First-principles data

crystal & symmetry & functional & result \\
\hline
In1 Na1 Te2 & I4/mcm & r2SCAN+rVV10 & mean energy of the filled tellurium 5p states measured from the valence band edge -1.87 eV \\
Li2PbPuBr8 & P-1 & r2SCAN+rVV10 shifted to the HSE06 gap & calculated absorption edge offset above E$_{g}$ 0.22 eV; threshold energy for direct absorption of 10 per micrometer 4.38 eV; coefficient of direct absorption for 589 nm light 4.8 per μm; ideal solar cell efficiency for a 0.5 μm thick absorber with direct absorption only 25.1 % \\
Al3 Zn3 Zr2 & Pmmm & r2SCAN meta-GGA & minimum zinc–aluminum bond distance d$_{min}$ 2.85 angstrom; shortest Zn–Zn bond length 2.85 angstrom; minimum zirconium–aluminum bond distance d$_{min}$ 2.85 angstrom \\
Cr1 Mg1 O7 P2 & P2$_{1}$/c & r2SCAN+U & conduction-band effective mass 17.00 m_e \\
Rb1 Se4 Y1 & P4/nbm & HSE06 hybrid DFT & calculated band-gap energy 1.26 eV \\
Ge1 V5 & Cmmm & r2SCAN meta-GGA & shortest V–V bond length 2.53 angstrom; minimum vanadium–germanium bond distance d$_{min}$ 2.61 angstrom \\
Al1 C1 O1 Sc1 & P6$_{3}$mc & r2SCAN meta-GGA & 11 component of the elastic stiffness tensor in Voigt notation 361 GPa; 12 component of the elastic stiffness tensor in Voigt notation 83.4 GPa; 13 component of the elastic stiffness tensor in Voigt notation 101 GPa; 33 component of the elastic stiffness tensor in Voigt notation 375 GPa; 44 component of the elastic stiffness tensor in Voigt notation 116 GPa \\
Ir6 Sc1 Zr1 & P4/mmm & r2SCAN meta-GGA & rigidity modulus 140 GPa; tensile modulus 360 GPa; Poisson ratio 0.28; D$_{calc}$ 17.5 g/cc; bulk modulus (K) 276 GPa; universal elastic anisotropy (A$_{U}$) 0.88 \\